sphalerite-type GaN with Be and Ti occupying 12.5% and 12.5% of the cation sublattice, respectively, stress-free, one quasi-random Ga36Be6Ti6N48 cell | r²SCAN+rVV10 (remark: not checked against measurements) | cell parameter a: 4.442 Å
a single Pt adatom on Ir(111) under 1.5% of biaxial tension | GGA-PBEsol (remark: not checked against measurements) | ΔE_hop, easy direction: 0.254 eV
gaseous SeO2(OH)2, name: dihydroxodioxoselenium | binary-encounter-Bethe (BEB) theory on G0W0 levels//ωB97X-D3(BJ) (remark: not checked against measurements) | total electron impact ionisation cross-section at 200 eV: 8.42 Å² | total electron impact ionisation cross-section at 500 eV: 5.27 Å² | total electron impact ionisation cross-section at 1000 eV: 3.28 Å²
cubic elemental rhodium (Rh) (Fm-3m), Ag randomly substituted for Rh, 5.8 per 100 lattice sites | LDA on PBEsol geometries | g(EF), electronic density of states per atom at the Fermi level: 1.3 states/(eV atom)
amorphous In-Ga-Zn oxide (In:Ga:Zn = 4:1:1), Ga atom (bonded to 4 O at 1.82 to 1.87 Å) (the highest in coupling of 3 such), defect-free, quenched sample 5 | LAK on r²SCAN geometries (remark: such values missed their lab check; a learned potential made the glass; the sign means little, as η is near 1) | NQCC C_Q for Ga-71: 11.0 MHz
aqueous [ScBr(H2O)5]²⁺, octahedral, singlet | ωB97M-V/SMD//B3LYP-D4 with no outer waters | net atomic charge of scandium from intrinsic atomic orbitals: 1.36 e | q_IAO(Br ligand): -0.47 e | average IAO charge per water ligand: 0.22 e | max q_IAO(H): 0.453 e
amorphous Si3N4 surface terminated with 4.3 NH2 and 4.3 NH per nm², etch step (*N)2(*NH)SiF + HF(g) + NH3(g) → (*N)2SiF2 + *NH2 + NH3(g) (HF breaking the Si-N back bond (to *NH), with NH3 as the proton's relay), at the Si that starts bonded to F at 1.61, N at 1.70, N at 1.78 and N at 1.82 Å, whose 1.70 Å bond breaks, 1.16 nm² cell | rev-vdW-DF2//r²SCAN+rVV10 (remark: r2SCAN+rVV10 missed its lab check on barriers; a barrierless path may exist; a higher saddle may lie on the way; its edge-sharing tetrahedra may be unusually reactive; one patch of a glass that a learned potential made; one site of one small amorphous model; other bonds change too; the saddle covers only a later part of the step; the saddle may be that of another motion; the surface is metastable, as it has a lower form) | activation barrier with respect to the path's initial configuration: 4.06 eV | ΔETS vs. isolated reactants: 1.14 eV | ΔE_overall (maximum of later-state minus earlier-state energy, incl. desorption): 4.11 eV
Ti substituting for Sc at the coincidence interface of Al3Sc(111) with Ti-terminated TiN(111), one solute atom per 0.87 nm², matched at 1:4 surface cells, rotated by 0°, TiN strained by -3.4% and -3.4% | RPBE (remark: the same calculation in r2SCAN missed its lab check; an idealized interface, with no sites tried inside the TiN; the conductor would break within itself first) | solute-induced change in the work of separation per solute atom in the Rice-Wang model, solute on the TiN side after fracture (negative = embrittling): 3.04 eV
a-InGaZnO4 (cooling rate 3 K/ps), O atom (neighbours Ga at 1.84 Å (which has 3 O), Ga at 1.85 Å (5 O), In at 2.24 Å (6 O); 3.25 Å from the defect) at an O vacancy holding one H (charge -1; as H on metal; the missing O was bonded to 2 Ga and 2 Zn; nearest metals Ga at 1.6 Å, Zn at 1.7 Å, Zn at 2.0 Å, Ga at 2.5 Å and Zn at 3.4 Å) | HSE06 on r²SCAN geometries (remark: such values missed their lab check; a learned potential made the glass; it may ionize in a larger cell; metals trap two of the electrons, and in HSE06 such forms are almost never as stable as charge +1) | ¹⁷O NMR quadrupolar coupling parameter C_Q: 4.57 MHz | ηQ: 0.61
hydroxylated anatase TiO2(001) slab with 4.7 terminally bound OH per nm² of surface, C atom (in C8H20N2Ti; bonded to 3 H and C; one of 4 alike) of the adsorbed product of the step O-H* + O-Ti(NEt2)3* → (O)2Ti(NEt2)2* + HNEt2 (earlier: Ti(NEt2)4 binds at O-H and loses NEt2 as HNEt2), coverage 0.78 per nm² | PBEsol ΔSCF on r²SCAN+rVV10 geometries (remark: not checked against measurements; the real surface's full reconstruction is left out; the product may have lower forms) | core-level C 1s binding-energy shift (relative to C bonded to 3 H and C in gaseous Ti(NEt2)4): 0.22 eV
amorphous In-Ga-Zn oxide (In:Ga:Zn = 2:1:3), O atom (bonded to 2 In, 1 Ga and 1 Zn; 3.47 Å from the defect) at an O vacancy with two H 3.6 and 3.9 Å away (charge +2; as one H on metal and a hydroxyl; the missing O was bonded to 1 In and 3 Zn; the metals nearest to the vacant site are Zn at 1.7 Å, Zn at 2.2 Å, Zn at 2.2 Å, In at 2.5 Å and Zn at 3.0 Å) | r²SCAN (remark: not checked against measurements; a learned potential made the glass; without the cell's charged background, about 0.2 eV higher per unit of positive charge; with the core hole its sign may differ) | initial-state O 1s binding energy relative to the average for oxygen in the defect-free film: -0.11 eV | ΔEB(O 1s, initial state) with respect to the same site in the defect-free cell: -0.27 eV
Ru at the Σ11 (332)[1-10] symmetric tilt grain boundary in bcc Mo, substituting for Mo, 4.3 solute atoms per nm² | PBEsol + Landauer transport (remark: the same calculation in r2SCAN missed its lab check on pure metals' clean boundaries; the functionals differ widely on the added resistance; may not be converged) | ΔRA relative to the clean boundary: -0.089 fΩ m² | Sharvin-corrected specific resistance: 0.797 fΩ m² | mean electron reflection probability: 49.8 % | G/A (Landauer): 0.6249 ×10¹⁵ S/m²
Pt(111) (clean surface), ordered monolayer of the carboxylic acid C13H10O2 (R-COOH → RCOO* + ½ H2, R = biphenyl-4-yl), 3.75 molecules per nm², 1 per cell | rev-vdW-DF2 (remark: this kind of calculation missed its lab check) | height of the monolayer's topmost atom above that of the uncoated surface, excluding hydrogen atoms: 10.2 Å
Al(CH3CH(CH2)CH3)F on the Al/Ru-terminated RuAl(110) surface | rev-vdW-DF2 | net charge of the adsorbed species by Bader analysis: 0.64 e | Δφ on adsorption at 1.01 nm² per adsorbate: -0.12 eV | ω_max of the adsorbate (harmonic): 3020 1/cm
reaction of the HF2⁻ anion with Si(OH)2F–OSiH3 (model compound for SiO2) that cleaves the Si–O linkage in water, no further explicit waters, etchant at 1 mol/L, associative path | PBE0-D3(BJ)/SMD//B3LYP-D4 (remark: this method missed its lab check; the change with temperature is unreliable; with so few waters the barrier may be far off) | log10 of the Eyring rate constant per bond (s⁻¹) at 80 °C and 1 M etchant: 6.6
W solute at the Σ17(410)[001] STGB in fcc Cu, substituting for Cu, 3.79 solute atoms per nm² | r²SCAN | d_min(W-Cu): 2.62 Å | Bader charge of the W solute: 0.70 e | grain boundary expansion relative to the clean boundary, measured along the boundary normal: -0.01 Å